r2SCAN gives a neutral Nb(Ta) center in monoclinic Ta₂Nb₄Si₅ (C2/c) (44 atoms/cell) a D(E) averaged from about 0.4 eV below to about 0.4 eV above EF of 0.473 states/eV per atom. r²SCAN+D3(BJ)-ATM predicts that a Bi(Te) center (next to 2 V and 1 Zr) in a sheet of ZrV₂Te₆ (1 out of 18) has a D(E) averaged from about 0.4 eV below to about 0.4 eV above EF of 0.446 states/eV per atom, a spin polarization near the Fermi level of 44.10 % and a maximum site-projected spin moment of 1.986 μB. r²SCAN+SOC predicts that a Hf(Ca) center in rhombohedral Ca₂LaAl₉ (R3̄m) (1 out of 8) has a D(E) averaged from about 0.4 eV below to about 0.4 eV above EF of 0.419 states/eV per atom. r2SCAN predicts that monoclinic CuPAsN (C2) has a D(E) averaged from about 0.4 eV below to about 0.4 eV above EF of 0.048 states/eV per atom and a formation energy referenced to the I4̄2d phases of CuPN₂ and CuPAs₂ of 211.1 meV/atom. r²SCAN+rVV10 gives a neutral V(Hf) center (site 1 of 2) in triclinic Hf₃Ta₂NbC₆ (P1̄) (24 atoms/cell) a D(E) averaged from about 0.4 eV below to about 0.4 eV above EF of 0.199 states/eV per atom. r2SCAN predicts that Fe substituting for Ru in V5RuGe2 (P-4m2) (1 in 4) has a D(E) averaged from about 0.4 eV below to about 0.4 eV above EF of 0.585 states/eV per atom. LDA predicts that hexagonal Mg₃Ir₂CuIn₃ (P6̄2m) has a D(E) averaged from about 0.4 eV below to about 0.4 eV above EF of 0.407 states/eV per atom. PBEsol gives a neutral Au(Mg) center (11-fold site) in rhombohedral Mg₄Au₂Zn (R3̄m) (28 atoms/cell) a D(E) averaged from about 0.4 eV below to about 0.4 eV above EF of 0.314 states/eV per atom. optB88-vdW gives a Zn(Zr) center in tetragonal dizirconium silicide (I4/mcm) (1 out of 16) a D(E) averaged from about 0.4 eV below to about 0.4 eV above EF of 0.670 states/eV per atom. r2SCAN predicts that a Lu(La) center in orthorhombic LaPtAuAl₅ (Imm2) (1 out of 4) has a D(E) averaged from about 0.4 eV below to about 0.4 eV above EF of 0.291 states/eV per atom. PBEsol gives a Zn(Ni) center in orthorhombic NiCuGa₄ (Fmmm) (1 out of 4) a D(E) averaged from about 0.4 eV below to about 0.4 eV above EF of 0.397 states/eV per atom. r²SCAN+SOC predicts that TaVMo8Si6 (C2) has a D(E) averaged from about 0.4 eV below to about 0.4 eV above EF of 0.601 states/eV per atom. LDA gives a Sn(Al) center (next to 3 Ag and 9 Al) in rhombohedral AgAl (R3̄m) (1 out of 16) (remark: doubtful) a D(E) averaged from about 0.4 eV below to about 0.4 eV above EF of 0.285 states/eV per atom. HSEsol gives monoclinic Rh₂Co₅RuNi₄ (Cm) a D(E) averaged from about 0.4 eV below to about 0.4 eV above EF of 0.405 states/eV per atom, a spin polarization near the Fermi level of -42.92 % and a maximum site-projected spin moment of 2.218 μB. PBEsol gives a neutral V(Al) center (next to 3 Ga, 2 Ge and 5 W) in monoclinic W₃GaAl₃Ge₂ (C2) (27 atoms/cell) a D(E) averaged from about 0.4 eV below to about 0.4 eV above EF of 0.317 states/eV per atom. r²SCAN-L gives tetragonal HfPt₈ (I4/mmm) a D(E) averaged from about 0.4 eV below to about 0.4 eV above EF of 0.857 states/eV per atom.